| Formula | Symmetry | System | Theory | Remark | Surface energy [J/m²] | measured |
|---|---|---|---|---|---|---|
| (010) AuCoS2 surface | P2/c, No. 13 | 13.2 Å slab | LDA | doubtful: it includes the strain energy of another functional's geometry | 0.96 | - |
| (110) Ta5Rh surface | P4/mmm, No. 123 | 9.2 Å slab | GGA-PBEsol | - | 2.70 | - |
| (10-10) Sc6ZnTe2 surface | P-62m, No. 189 | 20.0 Å slab | HSE06 | doubtful: it includes the strain energy of another functional's geometry | 0.87 | - |
| (110) CsBaIrH6 surface | F-43m, No. 216 | 11.7 Å slab | vdW-DF3-opt1 | doubtful: it includes the strain energy of another functional's geometry | 0.34 | - |
| (001) Ag2SO3 surface | P21/c, No. 14 | 14.1 Å slab | WC | doubtful: it includes the strain energy of another functional's geometry | 0.34 | - |
| (110) half-Heusler TiRhSb surface | - | 8.6 Å slab | r²SCAN | - | 1.67 | - |
| (110) TaMn surface | Pm-3m, No. 221 | 8.6 Å slab | HISS | doubtful: it includes the strain energy of another functional's geometry | 2.34 | - |
| (111) Nb surface | Fd-3m, No. 227 | 11.0 Å slab | WC | doubtful: it includes the strain energy of another functional's geometry | 2.56 | Nb (Im-3m): mean surface energy 2.1 J/m² (high temperature, printed temperature unit doubtful) |
| (11-20) CsHgBiF6 surface | P312, No. 149 | 6.2 Å slab | PET-MAD-S 1.6 (machine-learned potential) | - | 0.18 | - |
| (110) BSi2As surface | I-42d, No. 122 | 5.4 Å slab | LAK | doubtful: it includes the strain energy of another functional's geometry | 1.63 | - |
| Tl2ReCl2Br4 | C2/m | (110) surface, 5.7 Å film | GGA-PBEsol | not the ground state | 0.04 | - |
| (11-20) YScCSe surface | R3m, No. 160 | 5.4 Å slab | LDA | doubtful: it includes the strain energy of another functional's geometry | 1.68 | - |
| (100) CsCdAs surface | P4/nmm, No. 129 | 13.8 Å slab | HISS | doubtful: it includes the strain energy of another functional's geometry | 0.37 | - |
| Y4CoPd | C2/c | (001) surface, 10.2 Å film | r²SCAN | - | 1.10 | - |
| (001) CaZnO2 surface | Pnma, No. 62 | 10.7 Å slab | MACE-MPA-0 (machine-learned potential) | - | 1.07 | - |
| In2Ga2STe5 | Cm | (010) surface, 8.3 Å film | HISS | doubtful: it includes the strain energy of another functional's geometry | 0.25 | - |
| (11-20) wurtzite CdO surface | - | 9.1 Å slab | GGA-PBEsol | - | 0.85 | CdO (Fm-3m): mean surface energy 0.5 J/m² (rough surface enthalpy from heat of dissolution of powder, heat of solution calorimetry) |
| (100) RbCl3 surface | P-1, No. 2 | 5.5 Å slab | r²SCAN | - | 0.07 | - |
| (010) Sc4BBr3Cl2 surface | C2/m, No. 12 | 3.6 Å slab | r2SCAN+SOC | doubtful: it includes the strain energy of another functional's geometry | 0.74 | - |
| Zr2Ta3Si4 | P21/c | (010) surface, 6.8 Å film | MACE-MPA-0 (machine-learned potential) | - | 2.40 | - |
| (110) Ti2FePtSb2 surface | I-42d, No. 122 | 8.5 Å slab | HSE06 | - | 1.70 | - |
| (010) CaZnAs surface | C2/m, No. 12 | 8.4 Å slab | HSE06 | - | 0.65 | - |
| (100) BaSe2S surface | P-421m, No. 113 | 14.1 Å slab | SevenNet-l3i5 (machine-learned potential) | - | 0.21 | - |
| (010) CaBiO2Cl surface | P21/m, No. 11 | 10.2 Å slab | r²SCAN | - | 0.63 | - |
| (100) CdHg2Te3 surface | I-4m2, No. 119 | 9.2 Å slab | r²SCAN | - | 0.18 | - |
| (001) MgCd2SSe2 surface | Immm, No. 71 | 11.7 Å slab | GGA-PBEsol | - | 0.55 | - |
| (11-20) GaSb surface | R-3m, No. 166 | 8.7 Å slab | r²SCAN | - | 0.59 | - |
| Au2Ag7Ga2 | C2/m | (010) surface, 8.0 Å film | r2SCAN+SOC | doubtful: it includes the strain energy of another functional's geometry | 1.13 | - |
| (100) K2TlPO4 surface | Imm2, No. 44 | 8.5 Å slab | GGA-PBEsol | - | 0.45 | - |
| (100) Sr2SnSb2 surface | P4/mbm, No. 127 | 4.1 Å slab | HSE06 | doubtful: it includes the strain energy of another functional's geometry | 0.56 | - |
| (001) A15 Mo surface | - | 8.1 Å slab | r2SCAN+SOC | - | 2.99 | Mo (Im-3m): mean surface energy 1.96 J/m² (solid at melting point) |
| (110) LiTaRuSi surface | F-43m, No. 216 | 6.4 Å slab | SevenNet-0 (machine-learned potential) | - | 1.24 | - |